Computed values

We ran HSE06 on r2SCAN+rVV10 geometries on Pca2₁ Hf0.5Zr0.5O2 with 6.25% Gd on cation sites, compensated by vacancies on 1.56% of O sites (stress-free, one quasi-random Hf15Zr15Gd2O63 cell, uniform polarization reversal with the polar and spacer layers swapping roles) (remark: not checked against measurements) and found that its switching barrier is 46.2 meV per formula unit.
We ran DLPNO-CCSD(T)/CBS//B3LYP-D4 plus ωB97M-V/SMD solvation on the formation of H2O and P(O)(OH)2(OGeH2GeH3) from H3PO4 and GeH2(OH)(GeH3) in aqueous solution (undissociated molecules at 1 mol/L in pure water, no explicit solvent) (remark: checked against only a few measurements) and found that its Gibbs energy of reaction at 25 °C is -15.8 kJ/mol.
We ran rev-vdW-DF2 on the reaction Ti(CH3)2* + H* → Ti(CH3)* + CH4* on Si-terminated TiSi(210) (axes b < c < a) (remark: this method puts whole depositions too far uphill) and found that its reaction energy (each species adsorbed separately) is 0.39 eV.
We ran optB88-vdW//r2SCAN+rVV10 on the reaction O-H* + Ru(EtCp)(NC4H4) → O-Ru(EtCp)* + pyrrole (Ru(EtCp)(NC4H4) = (ethylcyclopentadienyl)(pyrrolyl)ruthenium) at a full inhibitor layer of (dimethylamino)trimethylsilane (bound by SiMe3(NMe2) + H* → SiC3H9* + C2H7N; 0.7 per nm²) on methylated amorphous SiO2 (a model of SiOCH), with 2.8 Si-CH3 and 1.4 OH per nm² (1.45 nm² cell) (remark: not checked against measurements; one patch of a glass that a learned potential made; the slab may have a lower form) and found that its reaction energy (from the separated reactants to the adsorbed products) is 0.02 eV and its reaction energy (from the separated reactants to the separated products) is 1.14 eV.